Calculations on K2AlCl4F in #123 with r²SCAN+rVV10 yield a NN Al–F separation of 1.88 Å, a NN Al–Cl separation of 2.31 Å and a NN K–Cl separation of 3.16 Å.
Calculations on Ti3IrSe8 in R-3m with r²SCAN+rVV10 yield a density of states at the Fermi energy including spin-orbit interaction of 0.43 per eV per atom.
Calculations on CrNiRh2 in #139 with r2SCAN yield an unscreened Drude ħω_p of 5.32 eV, an energy of the lowest plasmon mode of 9.15 eV, a plasmonic quality factor −ε1/ε2 at 633 nm of 0.56, a solar absorptance of an opaque sample of 27 %, a T_vis of a 10 nm film of 16 % and a mean ε2 over 800–2500 nm (interband only, no Drude term) of 72.
With r²SCAN+U+rVV10, we obtain for Cs3NaV2Br9 in C2/m a highest spin moment in any atom-centred sphere of 2.22 μ_B.
With r2SCAN, we obtain for La2YAg2Al7 in #166 a L* of 83, a CIELAB a* of 0.00, a CIE 1976 b* coordinate of 0.00 and a colour coordinate C* (CIELAB) of 1.
Calculations on Sr17Ta10S42 in #1 with r²SCAN+rVV10 yield a NN Ta–S separation of 2.24 Å and a NN Sr–S separation of 2.93 Å.
Calculations on Ca3ScNi8 in #160 with r2SCAN yield a Ni–Ni nearest-neighbor distance of 2.44 Å, a NN Sc–Ni separation of 2.86 Å and a NN Ca–Ni separation of 2.87 Å.
With r²SCAN+rVV10, we obtain for RbGd2AgS4 in #63 an E above hull of 13 meV per atom, a cohesive energy per atom of 4.95 eV atom⁻¹ and a ρ of 5.33 g/cm3.
Calculations on Cs2CaCd2Se4 in #12 with r²SCAN+rVV10 yield a m* of holes at 15° from the c-axis of 0.46 mₑ, a hole effective mass at 15 degrees from the direction perpendicular to the bc plane of 1.8 mₑ and a m*h,b of 3.7 mₑ.
Calculations on brüggenite (Ca(IO3)2·H2O) with r2SCAN yield an elastic stiffness C46 of 1.0 GPa.
Calculations on K2Ge(IO3)6 in #148 with r2SCAN yield an elastic stiffness C15 of 5.3 GPa.
Calculations on LiBaNpF8 in #82 with r²SCAN shifted to the HSE06 gap yield an optical absorption edge at 1 μm⁻¹ (direct transitions only) of 3.41 eV, a calculated blueshift of the absorption onset from the bandgap of 0.34 eV, an optical absorption edge at 10 μm⁻¹ (direct transitions only) of 5.33 eV, an optical absorption coefficient for vertical transitions at a wavelength of 589 nm of 0.00 per μm and a theoretical maximum power conversion efficiency of a 0.5 μm thick solar cell from direct absorption of 0.5 %.
With r²SCAN+rVV10, we obtain for PuI2F in #160 an effective mass of electrons of 8.70 mₑ.
Calculations on Y3Ru2Ir in #123 with r2SCAN yield a density of states at the Fermi energy including spin-orbit interaction of 0.49 per eV per atom and a cohesive energy per atom with spin-orbit coupling (SOC) of 5.62 eV atom⁻¹.
Calculations on FrPuO4 in #123 with r²SCAN+U yield a NN Pu–O separation of 1.80 Å and a NN Fr–O separation of 3.29 Å.
With r2SCAN, we obtain for Y3Al4Sn2 in #12 a real permittivity ε′ at 633 nm of 1.5 and an absorptive part ε2 of the complex permittivity for 633 nm light of 27.